First-principles data

At the PET-OMAD-S (machine-learned potential) level, In4SnSb2Se (Ama2) shows an E$_{form}$ of -0.1 eV/atom. At the DFT (r2SCAN) level, MgCd$_5$S$_5$Se (P3m1) shows an E$_{form}$ of -0.9 eV/atom. At the hybrid DFT (HSE06) level, monoclinic Mg2Zn6SeSTe6 (Cm, monoclinic) shows an E$_{form}$ of -0.8 eV/atom. According to DFT (PBEsol), Co$_5$Pd$_3$ (R3m) has an E$_{form}$ of 0.1 eV/atom. At the PET-MAD-S 1.6 (machine-learned potential) level, SrPbF$_6$ (R$\bar{3}$) shows an E$_{form}$ of -2.9 eV/atom. According to r2SCAN+rVV10, NiO2 (I41/amd) has an E$_{form}$ of -0.7 eV/atom. According to HSE06+D3(BJ), VF$_3$ (C2/m) (remark: doubtful: it includes the strain energy of another functional's geometry) has an E$_{form}$ of -3.2 eV/atom. Experimentally, VF3 (R-3c) has a formation enthalpy of -319 kcal/mol (298 K). According to DFT (PBEsol), HfV$_3$C$_3$Si (R3m) has an E$_{form}$ of -0.6 eV/atom. At the DFT (r2SCAN) level, AlIn$_3$Ga$_4$N$_6$Sb$_2$ (Pm) shows an E$_{form}$ of -0.2 eV/atom. According to DFT (PBEsol), NbCuAl (Imma) has an E$_{form}$ of -0.3 eV/atom. According to hybrid DFT (HSE06), Fe2AuPdNi4 (P4/mmm) (remark: doubtful: it includes the strain energy of another functional's geometry) has an E$_{form}$ of -0.2 eV/atom. At the mBEEF level, MoTaS$_4$ (Pmmn) (remark: doubtful: it includes the strain energy of another functional's geometry) shows an E$_{form}$ of -0.9 eV/atom. According to LAK, Sn$_3$SSe$_2$Te$_3$ (P3m1) (remark: doubtful: it includes the strain energy of another functional's geometry) has an E$_{form}$ of -0.1 eV/atom. At the vdW-DF level, ScAuTe2 (R-3m) shows an E$_{form}$ of -0.6 eV/atom. According to DFT (r2SCAN), YSc$_2$In$_2$N$_5$ (C2/c) has an E$_{form}$ of -1.2 eV/atom. According to DFT (r2SCAN), RuAg2Cu3 (P3m1) (remark: doubtful: it includes the strain energy of another functional's geometry) has an E$_{form}$ of 0.2 eV/atom.